[MACE-MPA-0 (machine-learned potential)] AgCu2MnSe4 (Ama2): arithmetic mean of the Voigt and Reuss shear moduli = 12.49 GPa, Hill Young's modulus EH = 34.81 GPa, largest normal-mode wavenumber at the simulation cell's Brillouin-zone center = 238.8 cm⁻¹, total energy with respect to the I4̄2m-ordered phase = 11.48 meV per atom, Voigt-Reuss-Hill Poisson ratio ν_VRH = 0.394, polycrystalline longitudinal sound velocity = 3.622 km s⁻¹
[PBEsol+DMFT] SrIrFe (Imma): largest screened d-shell local moment in the paramagnetic phase = 2.557 μB, largest unscreened (instantaneous) d-shell local moment = 2.745 μB
[GW (G0W0 from r2SCAN)] orthorhombic NaKMg₂BiSb (Aem2, No. 39): calculated smallest direct gap = 1.320 eV
[r2SCAN+D3(BJ)] TaWMoS6 (Cm) (remark: doubtful: the average over energy may be far from the value at the Fermi level itself, and can even change the other way): DOS near EF (about ±0.2 eV) = 0.287 states/eV per atom
[vdW-DF2] orthorhombic PdCo₂PtGe₂ (Amm2, No. 38), external pressure of 3 GPa: DOS near EF (about ±0.4 eV) = 0.685 states/eV per atom, maximum spin magnetic moment on a single atom = 1.093 μB
[WC] tetragonal Ca₃HfCrO₇ (I4mm, No. 107) (remark: doubtful: it includes the strain energy of another functional's geometry): formation energy = -3.00 eV/atom
[HSE06 hybrid DFT] Cd2Zn4SSe5 (Cm): a = 13.59 angstrom, unit-cell parameter b = 4.092 angstrom, c-axis length = 11.65 angstrom, crystal density = 5.179 g cm⁻³, average nearest-neighbour interatomic distance = 2.460 angstrom, conventional unit-cell parameter β = 115.4 deg
[HSE06+D3] monoclinic C₈H₇NSe₂ (P2₁, No. 4): calculated smallest direct gap = 1.989 eV